bixbyite Dy₂O₃, Na-for-Dy substitution, Wyckoff site 8a, coordination number 6 with O ligands, mean distance 2.28 Å, each chemical potential equal to the energy per atom of the pure element by HSE06 (remark: the guest's 4f shell is frozen; not checked against measurements) -> formation energy with Fermi level in mid gap 6.51 eV, most stable charge with Fermi level in mid gap -2 e, formation energy with Fermi level at valence band top (charge +2) 7.94 eV, formation energy with Fermi level at valence band top (charge 0) 9.88 eV, formation energy with Fermi level at valence band top (charge -1) 10.89 eV, formation energy with Fermi level at valence band top (charge -2) 11.97 eV